First-principles data

Fe3Co2Mn in P4/mmm, no. 123 | DFT-PBEsol | magnetization M 2.07 μ_B/atom
K2NiVF8 in P2/c | DFT-r2SCAN | magnetization M 0.25 μ_B/atom
HfTi2VO8 in P2, no. 3, -2% uniaxial strain along [010] | DFT-PBE | magnetization M 0.08 μ_B/atom
H2CoO2 in P-3m1, -1.5% biaxial strain in the (0001) plane | DFT-r2SCAN | magnetization M 0.60 μ_B/atom